SnSi4C3Ge2 in R3m, rhombohedral, (11-20) surface, 5.3-Å-thick slab; WC; DOS within ~0.2 eV of EF: 0.227 states/eV per atom
MgAlB4 in Immm, (100) surface, 7.6 Å film; DFT-PBEsol; DOS within ~0.2 eV of EF: 0.285 states/eV per atom
orthorhombic perovskite calcium ruthenium trioxide, (100) surface, 8.3-Å-thick slab; DFT-PBEsol; DOS within ~0.2 eV of EF: 0.567 states/eV per atom; spin polarization near EF: -18.62 %
W3Ge2Si4 in C2/m, monoclinic, (001) surface, 4.5-Å-thick slab; DFT-PBE; DOS within ~0.2 eV of EF: 0.485 states/eV per atom
YNbPd in I4mm, tetragonal, (110) surface, 11.4-Å-thick slab; DFT-PBE; DOS within ~0.2 eV of EF: 1.039 states/eV per atom
NaGa4 in I4/mmm, tetragonal, (100) surface, 8.4-Å-thick slab; DFT-PBEsol (remark: doubtful); DOS within ~0.2 eV of EF: 0.423 states/eV per atom
tetragonal caesium superoxide; PBE+D3(BJ); DOS within ~0.2 eV of EF: 2.121 states/eV per atom; average electron speed at the Fermi level: 0.958 10⁵ m/s
L10 NiFe in P4/mmm, tetragonal; WC; DOS within ~0.2 eV of EF: 0.631 states/eV per atom; average electron speed at the Fermi level: 4.495 10⁵ m/s; spin polarization near EF: -24.56 %; maximum atom-resolved spin moment: 2.517 μ_B; vs observed: Fe0.5Ni0.5 (alloy, Fm-3m): ordered moment 2.54 μB (single crystal, for Fe, 300 K, disordered, neutron scattering)